Relaxed structures from a DFT study of an SnS-type monolayer of Si2SeTe (Si and Se above, Si and Te below)

They can include metastable forms, forms that only their symmetry keeps from distorting, and reference structures, such as a clean host or a free molecule. Many lattices were held, and may come from another functional.

A free-standing sheet (1 Se, 2 Si and 1 Te atoms), loosely relaxed in r2SCAN+rVV10 with the lattice free:
4
Lattice="4.4377 0 0 0 3.88 0 0 0 17" pbc="T T F"
Te 4.414 0 7.145
Si 2.568 1.94 7.368
Si 0.535 0 9.748
Se 2.165 1.94 9.739

A free-standing sheet (1 Se, 2 Si and 1 Te atoms), relaxed in r2SCAN+rVV10 with the lattice free:
4
Lattice="4.465 0 0 0 3.8637 0 0 0 17" pbc="T T F"
Te 4.434 0 7.203
Si 2.589 1.932 7.417
Si 0.545 0 9.806
Se 2.173 1.932 9.787

A free-standing sheet (1 Se, 2 Si and 1 Te atoms), relaxed in r2SCAN+rVV10:
4
Lattice="4.465 0 0 0 3.8637 0 0 0 17" pbc="T T F"
Te 0.203 0 7.133
Si 2.435 1.932 7.5
Si 0.203 0 9.717
Se 2.435 1.932 9.845

A free-standing sheet (1 Se, 2 Si and 1 Te atoms), relaxed in r2SCAN+rVV10:
4
Lattice="4.465 0 0 0 3.8637 0 0 0 17" pbc="T T F"
Te 4.434 0 7.198
Si 2.59 1.932 7.413
Si 0.545 0 9.801
Se 2.173 1.932 9.783

A free-standing sheet (1 Se, 2 Si and 1 Te atoms), relaxed in r2SCAN+rVV10:
4
Lattice="4.465 0 0 0 3.8637 0 0 0 17" pbc="T T F"
Te 1.393 0 6.797
Si 2.747 1.932 8.248
Si 4.36 0 8.899
Se 1.242 1.932 10.056

A free-standing sheet (1 Se, 2 Si and 1 Te atoms), relaxed in r2SCAN+rVV10 with the lattice free:
4
Lattice="4.0292 0 0 0 4.0292 0 0 0 17" pbc="T T F"
Te 0.183 0 7.108
Si 2.198 2.015 7.502
Si 0.183 0 9.722
Se 2.198 2.015 9.863

A free-standing sheet (1 Se, 2 Si and 1 Te atoms), relaxed in r2SCAN+rVV10 with the lattice free:
4
Lattice="4.0758 0.0127 0 0.0127 4.0758 0 0 0 17" pbc="T T F"
Te 0.107 3.986 7.135
Si 2.284 2.099 7.469
Si 0.35 0.165 9.749
Se 2.102 1.917 9.843

A free-standing sheet (1 Se, 2 Si and 1 Te atoms), relaxed in r2SCAN+rVV10:
4
Lattice="4.465 0 0 0 3.8637 0 0 0 17" pbc="T T F"
Te 0.203 3.755 7.146
Si 2.435 1.958 7.483
Si 0.203 0.252 9.734
Se 2.435 1.762 9.833

A free-standing sheet (1 Se, 2 Si and 1 Te atoms), relaxed in r2SCAN+rVV10 while held at one point of the path of reversal:
4
Lattice="4.465 0 0 0 3.8637 0 0 0 17" pbc="T T F"
Te 0.372 0 7.092
Si 2.237 1.932 7.47
Si 0.404 0 9.762
Se 2.265 1.932 9.872

A free-standing sheet (1 Se, 2 Si and 1 Te atoms), relaxed in r2SCAN+rVV10 while held at one point of the path of reversal:
4
Lattice="4.465 0 0 0 3.8637 0 0 0 17" pbc="T T F"
Te 0.311 0.043 7.153
Si 2.225 1.963 7.504
Si 0.414 3.681 9.806
Se 2.327 2.04 9.889

A free-standing sheet (1 Se, 2 Si and 1 Te atoms), relaxed in r2SCAN+rVV10:
4
Lattice="4.465 0 0 0 3.8637 0 0 0 17" pbc="T T F"
Te 0.437 0 7.198
Si 2.282 1.932 7.413
Si 4.325 0 9.802
Se 2.697 1.932 9.783

A free-standing sheet (1 Se, 2 Si and 1 Te atoms), relaxed in r2SCAN with the lattice free:
4
Lattice="4.8104 0 0 0 3.7744 0 0 0 17" pbc="T T F"
Te 4.703 0 7.23
Si 2.852 1.887 7.305
Se 2.288 1.887 9.666
Si 0.653 0 9.799

A free-standing sheet (1 Se, 2 Si and 1 Te atoms), relaxed in r2SCAN:
4
Lattice="4.8104 0 0 0 3.7744 0 0 0 17" pbc="T T F"
Te 0.219 0 7.077
Si 2.624 1.887 7.456
Si 0.219 0 9.642
Se 2.624 1.887 9.767

A free-standing sheet (1 Se, 2 Si and 1 Te atoms), relaxed in r2SCAN:
4
Lattice="4.8104 0 0 0 3.7744 0 0 0 17" pbc="T T F"
Te 4.703 0 7.202
Si 2.852 1.887 7.278
Se 2.288 1.887 9.639
Si 0.653 0 9.771

A free-standing sheet (1 Se, 2 Si and 1 Te atoms), relaxed in r2SCAN:
4
Lattice="4.8104 0 0 0 3.7744 0 0 0 17" pbc="T T F"
Te 0.249 0 7.154
Si 2.168 1.887 7.274
Se 2.462 1.887 9.708
Si 0.805 0 9.806

A free-standing sheet (1 Se, 2 Si and 1 Te atoms), relaxed in r2SCAN:
4
Lattice="4.8104 0 0 0 3.7744 0 0 0 17" pbc="T T F"
Te 1.534 0 6.841
Si 2.924 1.887 8.249
Si 4.73 0 8.904
Se 1.307 1.887 10.006

A free-standing sheet (1 Se, 2 Si and 1 Te atoms), relaxed in r2SCAN with the lattice free:
4
Lattice="4.0434 0 0 0 4.0434 0 0 0 17" pbc="T T F"
Te 0.184 0 7.047
Si 2.205 2.022 7.439
Si 0.184 0 9.658
Se 2.205 2.022 9.798

A free-standing sheet (1 Se, 2 Si and 1 Te atoms), relaxed in r2SCAN with the lattice free:
4
Lattice="4.0957 0.0146 0 0.0146 4.0957 0 0 0 17" pbc="T T F"
Te 0.105 4 7.077
Si 2.298 2.113 7.403
Si 0.359 0.173 9.686
Se 2.108 1.922 9.776

A free-standing sheet (1 Se, 2 Si and 1 Te atoms), relaxed in r2SCAN:
4
Lattice="4.8104 0 0 0 3.7744 0 0 0 17" pbc="T T F"
Te 0.219 3.721 7.087
Si 2.624 1.844 7.453
Si 0.219 0.347 9.647
Se 2.624 1.636 9.756

A free-standing sheet (1 Se, 2 Si and 1 Te atoms), relaxed in r2SCAN while held at one point of the path of reversal:
4
Lattice="4.8104 0 0 0 3.7744 0 0 0 17" pbc="T T F"
Te 1.455 3.772 6.927
Si 2.969 1.89 8.342
Si 0.006 3.773 9.025
Se 1.255 1.888 10.114

A free-standing sheet (1 Se, 2 Si and 1 Te atoms), relaxed in r2SCAN:
4
Lattice="4.8104 0 0 0 3.7744 0 0 0 17" pbc="T T F"
Te 0.545 0 7.215
Si 2.396 1.887 7.291
Se 2.96 1.887 9.651
Si 4.595 0 9.785

A free-standing sheet (1 Se, 2 Si and 1 Te atoms), relaxed in PBEsol with the lattice free:
4
Lattice="4.107 0 0 0 3.9387 0 0 0 17" pbc="T T F"
Te 0.07 0 7.074
Si 2.312 1.969 7.431
Si 0.4 0 9.688
Se 2.072 1.969 9.807

A free-standing sheet (1 Se, 2 Si and 1 Te atoms), relaxed in PBEsol:
4
Lattice="4.107 0 0 0 3.9387 0 0 0 17" pbc="T T F"
Te 0.187 0 7.113
Si 2.24 1.969 7.519
Si 0.187 0 9.721
Se 2.24 1.969 9.884

A free-standing sheet (1 Se, 2 Si and 1 Te atoms), relaxed in PBEsol:
4
Lattice="4.107 0 0 0 3.9387 0 0 0 17" pbc="T T F"
Te 0.07 0 7.133
Si 2.312 1.969 7.49
Si 0.399 0 9.747
Se 2.072 1.969 9.867

A free-standing sheet (1 Se, 2 Si and 1 Te atoms), relaxed in PBEsol:
4
Lattice="4.107 0 0 0 3.9387 0 0 0 17" pbc="T T F"
Te 1.245 0 6.758
Si 2.55 1.969 8.207
Si 4.001 0 8.937
Se 1.164 1.969 10.097

A free-standing sheet (1 Se, 2 Si and 1 Te atoms), relaxed in PBEsol with the lattice free:
4
Lattice="3.9803 0 0 0 3.9803 0 0 0 17" pbc="T T F"
Te 0.181 0 7.107
Si 2.171 1.99 7.522
Si 0.181 0 9.72
Se 2.171 1.99 9.888

A free-standing sheet (1 Se, 2 Si and 1 Te atoms), relaxed in PBEsol with the lattice free:
4
Lattice="4.0066 0.0084 0 0.0084 4.0066 0 0 0 17" pbc="T T F"
Te 0.128 3.944 7.122
Si 2.226 2.044 7.501
Si 0.305 0.123 9.736
Se 2.094 1.912 9.877

A free-standing sheet (1 Se, 2 Si and 1 Te atoms), relaxed in PBEsol:
4
Lattice="4.107 0 0 0 3.9387 0 0 0 17" pbc="T T F"
Te 0.187 3.851 7.122
Si 2.24 2.001 7.505
Si 0.187 0.187 9.733
Se 2.24 1.839 9.876

A free-standing sheet (1 Se, 2 Si and 1 Te atoms), relaxed in PBEsol while held at one point of the path of reversal:
4
Lattice="4.107 0 0 0 3.9387 0 0 0 17" pbc="T T F"
Te 0.151 0 7.119
Si 2.291 1.969 7.512
Si 0.26 0 9.727
Se 2.151 1.969 9.879

A free-standing sheet (1 Se, 2 Si and 1 Te atoms), relaxed in PBEsol while held at one point of the path of reversal:
4
Lattice="4.107 0 0 0 3.9387 0 0 0 17" pbc="T T F"
Te 0.186 3.851 7.144
Si 2.24 2 7.527
Si 0.187 0.187 9.755
Se 2.24 1.839 9.898

A free-standing sheet (1 Se, 2 Si and 1 Te atoms), relaxed in LDA with the lattice free:
4
Lattice="4.0768 0 0 0 3.919 0 0 0 17" pbc="T T F"
Te 0.072 0 7.08
Si 2.294 1.96 7.43
Si 0.392 0 9.691
Se 2.06 1.96 9.799

A free-standing sheet (1 Se, 2 Si and 1 Te atoms), relaxed in LDA:
4
Lattice="4.0768 0 0 0 3.919 0 0 0 17" pbc="T T F"
Te 0.185 0 7.121
Si 2.224 1.96 7.519
Si 0.185 0 9.726
Se 2.224 1.96 9.876

A free-standing sheet (1 Se, 2 Si and 1 Te atoms), relaxed in LDA:
4
Lattice="4.0768 0 0 0 3.919 0 0 0 17" pbc="T T F"
Te 0.072 0 7.14
Si 2.294 1.96 7.49
Si 0.392 0 9.75
Se 2.06 1.96 9.86

A free-standing sheet (1 Se, 2 Si and 1 Te atoms), relaxed in LDA:
4
Lattice="4.0768 0 0 0 3.919 0 0 0 17" pbc="T T F"
Te 1.231 0 6.766
Si 2.536 1.96 8.203
Si 3.969 0 8.943
Se 1.159 1.96 10.089

A free-standing sheet (1 Se, 2 Si and 1 Te atoms), relaxed in LDA with the lattice free:
4
Lattice="3.9597 0 0 0 3.9597 0 0 0 17" pbc="T T F"
Te 0.18 0 7.115
Si 2.16 1.98 7.521
Si 0.18 0 9.725
Se 2.16 1.98 9.88

A free-standing sheet (1 Se, 2 Si and 1 Te atoms), relaxed in LDA with the lattice free:
4
Lattice="3.9835 0.0068 0 0.0068 3.9835 0 0 0 17" pbc="T T F"
Te 0.127 3.923 7.13
Si 2.212 2.031 7.501
Si 0.3 0.12 9.741
Se 2.082 1.902 9.869

A free-standing sheet (1 Se, 2 Si and 1 Te atoms), relaxed in LDA:
4
Lattice="4.0768 0 0 0 3.919 0 0 0 17" pbc="T T F"
Te 0.185 3.832 7.13
Si 2.224 1.992 7.505
Si 0.185 0.182 9.738
Se 2.224 1.832 9.869

A free-standing sheet (1 Se, 2 Si and 1 Te atoms), relaxed in LDA while held at one point of the path of reversal:
4
Lattice="4.0768 0 0 0 3.919 0 0 0 17" pbc="T T F"
Te 0.15 0 7.127
Si 2.274 1.96 7.511
Si 0.259 0 9.732
Se 2.136 1.96 9.871

A free-standing sheet (1 Se, 2 Si and 1 Te atoms), relaxed in LDA while held at one point of the path of reversal:
4
Lattice="4.0768 0 0 0 3.919 0 0 0 17" pbc="T T F"
Te 0.185 3.833 7.151
Si 2.224 1.99 7.526
Si 0.185 0.182 9.759
Se 2.224 1.833 9.89

A free-standing sheet (3 Se, 6 Si and 3 Te atoms), loosely relaxed in r2SCAN+rVV10:
12
Lattice="13.3951 0 0 0 3.8637 0 0 0 17" pbc="T T F"
Te 13.304 0.052 6.27
Te 5.866 0.052 6.531
Si 7.361 1.984 7.549
Te 9.677 0.054 7.691
Se 3.076 1.984 7.758
Si 13.292 1.984 7.95
Si 4.342 0.053 8.771
Si 11.087 1.985 8.781
Si 1.569 1.984 9.641
Se 6.909 1.984 9.801
Si 8.72 0.063 10.237
Se 10.625 1.98 10.951

A free-standing sheet (4 Se, 8 Si and 4 Te atoms), loosely relaxed in r2SCAN+rVV10:
16
Lattice="8.9301 0 0 0 7.7274 0 0 0 17" pbc="T T F"
Te 8.928 3.737 7.143
Te 4.462 7.601 7.143
Te 4.45 3.839 7.236
Te 8.915 7.703 7.236
Si 6.995 1.844 7.438
Si 2.637 1.892 7.449
Si 2.53 5.708 7.438
Si 7.102 5.755 7.449
Si 0.649 0.05 9.847
Si 4.582 0.2 9.773
Se 6.459 1.859 9.812
Si 5.114 3.913 9.847
Si 0.117 4.063 9.773
Se 1.994 5.723 9.812
Se 2.505 1.72 9.852
Se 6.971 5.584 9.852
